| compound | symmetry | theory | result | experiment |
|---|---|---|---|---|
| ZrW2O8 | P-3m1 | DFT-r2SCAN | density 5.29 g/cm3; energy relative to competing phases 52 meV/atom; cohesive energy per atom 6.68 eV per atom | ZrW2O8 (P213): density = 5.072 g/cm³ |
| CeTa3S6 | P-62m | DFT-r2SCAN | density 7.01 g/cm3; cohesive energy per atom 6.12 eV per atom | - |
| ordered LiInTe0.5S1.5 | C2 | r²SCAN+rVV10 | density 3.93 g/cm3; energy relative to competing phases 20 meV/atom; cohesive energy per atom 3.54 eV per atom | - |
| PdZnAs | F-43m | DFT-r2SCAN | density 7.84 g/cm3; energy relative to competing phases 140 meV/atom; cohesive energy per atom 3.11 eV per atom; N(E_F) 0.35 per eV per atom | - |
| ordered In0.5Ga0.5 | P4/mmm | r²SCAN+rVV10 | density 7.06 g/cm3; energy relative to competing phases 100 meV/atom; cohesive energy per atom 2.74 eV per atom; N(E_F) 0.39 per eV per atom | - |
| NaInSn3Ge2 | C2 | DFT-r2SCAN | density 5.13 g/cm3; energy relative to competing phases 69 meV/atom; cohesive energy per atom 3.06 eV per atom | - |
| NbGaSi | I41/amd | r²SCAN+D4 | density 6.92 g/cm3; energy relative to competing phases -6 meV/atom; N(E_F) 0.17 per eV per atom | - |
| RuBe2Al4 | Cmmm | DFT-PBEsol | density 3.99 g/cm3; energy relative to competing phases 70 meV/atom; N(E_F) 0.18 per eV per atom | - |